crystal	system	theory	energy difference ΔE with respect to the unstrained lattice [meV/atom]	longitudinal stress in uniaxial tension (+) or compression (−) [GPa]
zinc-blende indium phosphide	+0.75% uniaxial strain along [001]	DFT-LDA	0.254	0.464